Calculated properties

Ni44P25Pt16Au15 metallic glass by r2SCAN meta-GGA (remark: a learned potential made the glass) -> density 11.75 g/cm³, mean coordination 10.8, mean bond length 2.581 Å, formation energy -0.275 eV/atom
a-Al0.7Si0.3O0.66N0.66 by r2SCAN meta-GGA (remark: a learned potential made the glass) -> static dielectric constant 9.00
a-Si0.06B0.2C0.58N0.16 (mass density 3.446 g cm⁻³) by r2SCAN+rVV10 (remark: a learned potential made the glass) -> Young's modulus 684 GPa, mean coordination 3.98, mean bond length 1.580 Å, formation energy 0.242 eV/atom, pressure 31 GPa
a-GeO2-HfO2-PbO-SiO2 (25 mol% HfO2, 20 mol% PbO and 11 mol% SiO2, balance GeO2) by r2SCAN+rVV10 (remark: a learned potential made the glass) -> density 6.029 g/cm³, Young's modulus 61.1 GPa, mean coordination of the cations 4.87, mean bond length 2.029 Å, formation energy -2.35 eV/atom
a-Ti0.88Si0.12O2 by r2SCAN+rVV10 (remark: a learned potential made the glass) -> density 3.724 g/cm³, Young's modulus 112 GPa, mean coordination of the cations 5.39, mean bond length 1.911 Å, formation energy -3.23 eV/atom
a-Te40Se39Ge16As5 by r2SCAN+rVV10 (remark: a learned potential made the glass) -> density 4.867 g/cm³, Young's modulus 17.1 GPa, mean coordination 2.42, mean bond length 2.537 Å, formation energy -0.0357 eV/atom
a-Ta2O5-Bi2O3-TiO2 (33.3 mol% TiO2 and 25 mol% Bi2O3, balance Ta2O5) by r2SCAN with HSE06's shift (remark: a learned potential made the glass) -> calculated Tauc gap 4.02 eV, refractive index at 633 nm 2.253
amorphous Hf84Lu16 oxynitride with 50% N by r2SCAN with HSE06's shift (remark: a learned potential made the glass) -> calculated Tauc gap 3.06 eV, refractive index at 633 nm 2.489